First-principles data

1. Sr2Pd3GaAl4 [P-4m2]: DFT-r2SCAN spectral position of the reflectivity minimum 700 nm, reflectivity at the bottom of the spectral dip 68 %
2. Ti$_3$Cu [P4/mmm]: DFT-r2SCAN spectral position of the reflectivity minimum 520 nm, reflectivity at the bottom of the spectral dip 50 %
3. ScRuPdAl [Pmmm]: DFT-r2SCAN spectral position of the reflectivity minimum 400 nm, reflectivity at the bottom of the spectral dip 42 %
4. La$_2$Os$_2$Cl [P6$_3$/mmc]: r2SCAN+rVV10 spectral position of the reflectivity minimum 470 nm, reflectivity at the bottom of the spectral dip 34 %
5. Ba$_2$PdGa$_3$Ge$_4$ [P-4m2]: DFT-r2SCAN spectral position of the reflectivity minimum 510 nm, reflectivity at the bottom of the spectral dip 49 %
6. Ca2PtGe2Si [Fmmm]: DFT-r2SCAN spectral position of the reflectivity minimum 420 nm, reflectivity at the bottom of the spectral dip 41 %
7. Sc$_2$InSi [Amm2]: DFT-r2SCAN spectral position of the reflectivity minimum 740 nm, reflectivity at the bottom of the spectral dip 42 %
8. Y3Pt4Si4 [Immm]: DFT-r2SCAN spectral position of the reflectivity minimum 440 nm, reflectivity at the bottom of the spectral dip 28 %
9. Nb$_2$Pd$_3$Pt$_4$ [C2/m]: DFT-r2SCAN spectral position of the reflectivity minimum 580 nm, reflectivity at the bottom of the spectral dip 56 %
10. AuTi$_3$S$_6$ [R-3]: DFT-r2SCAN spectral position of the reflectivity minimum 460 nm, reflectivity at the bottom of the spectral dip 30 %
11. Sc$_2$PtAg [P4/mmm]: DFT-r2SCAN spectral position of the reflectivity minimum 450 nm, reflectivity at the bottom of the spectral dip 23 %
12. SrCu$_2$P$_2$ [P4/nmm]: DFT-r2SCAN spectral position of the reflectivity minimum 530 nm, reflectivity at the bottom of the spectral dip 23 %
13. Y5Sn3P [P63/mcm]: DFT-r2SCAN spectral position of the reflectivity minimum 400 nm, reflectivity at the bottom of the spectral dip 38 %
14. Zr2Rh [Pnma]: DFT-r2SCAN spectral position of the reflectivity minimum 450 nm, reflectivity at the bottom of the spectral dip 46 %
15. Y$_6$Mg$_{23}$Au [Fm-3m]: DFT-r2SCAN spectral position of the reflectivity minimum 690 nm, reflectivity at the bottom of the spectral dip 64 %
16. Ca2CuSi [Amm2]: DFT-r2SCAN spectral position of the reflectivity minimum 440 nm, reflectivity at the bottom of the spectral dip 35 %
17. LaScPt2Zn [I-4m2]: DFT-r2SCAN spectral position of the reflectivity minimum 480 nm, reflectivity at the bottom of the spectral dip 32 %
18. Y$_6$Pt$_2$Se$_3$S [C2/m]: DFT-r2SCAN spectral position of the reflectivity minimum 680 nm, reflectivity at the bottom of the spectral dip 19 %
19. Mg$_6$Ir$_2$Cu [P-3m1]: DFT-r2SCAN spectral position of the reflectivity minimum 500 nm, reflectivity at the bottom of the spectral dip 51 %
20. Bi2Cu2ScO4S2 [I4/mmm]: r2SCAN+rVV10 spectral position of the reflectivity minimum 720 nm, reflectivity at the bottom of the spectral dip 16 %
21. Sc$_6$Ni$_{16}$Ga$_7$ [Fm-3m]: DFT-r2SCAN spectral position of the reflectivity minimum 430 nm, reflectivity at the bottom of the spectral dip 47 %
22. HfPtZn [P-62m]: DFT-r2SCAN spectral position of the reflectivity minimum 720 nm, reflectivity at the bottom of the spectral dip 43 %
23. Sc$_6$PdP$_2$Se$_3$ [C2/m]: DFT-r2SCAN spectral position of the reflectivity minimum 620 nm, reflectivity at the bottom of the spectral dip 27 %
24. Sc2HfAl6 [P6/mmm]: DFT-r2SCAN spectral position of the reflectivity minimum 560 nm, reflectivity at the bottom of the spectral dip 48 %
25. Ca3MgIn2 [Cmmm]: DFT-r2SCAN spectral position of the reflectivity minimum 700 nm, reflectivity at the bottom of the spectral dip 54 %
26. CaAg$_4$Ga [F-43m]: DFT-r2SCAN spectral position of the reflectivity minimum 400 nm, reflectivity at the bottom of the spectral dip 47 %
27. Ag6AlSb [P4/mmm]: DFT-r2SCAN spectral position of the reflectivity minimum 500 nm, reflectivity at the bottom of the spectral dip 57 %
28. Sc$_2$Ga$_2$Te [R-3m]: DFT-r2SCAN spectral position of the reflectivity minimum 410 nm, reflectivity at the bottom of the spectral dip 40 %
29. LaRhGa [Pnma]: DFT-r2SCAN spectral position of the reflectivity minimum 720 nm, reflectivity at the bottom of the spectral dip 49 %
30. La$_6$PdSe$_5$ [C2/m]: r2SCAN+rVV10 spectral position of the reflectivity minimum 580 nm, reflectivity at the bottom of the spectral dip 16 %
31. Pt4Sn5 [P63/mmc]: DFT-r2SCAN spectral position of the reflectivity minimum 620 nm, reflectivity at the bottom of the spectral dip 52 %
32. BaCaZn [I4mm]: DFT-r2SCAN spectral position of the reflectivity minimum 670 nm, reflectivity at the bottom of the spectral dip 61 %